When a surface Zn atom (bonded to 3 O, and to F of the adsorbate; 0.2 Å above the adsorbate-free surface's top heavy atom; one of 2 alike) beside reacted ClF3 (split into ClF2 (on O and Zn) and F (on Zn)) on bare wurtzite ZnO(10-10) (coverage 0.75 per nm²) is calculated with r2SCAN ΔSCF on r2SCAN+rVV10 geometries (remark: its lab check passed, but had no case like this; its calibration, in a metal, may not carry over; other products may be lower), the EB(Zn 2p3/2) (adsorbate-free surface E_vac = 0, calibrated to one experimental line) is 1026.94 eV.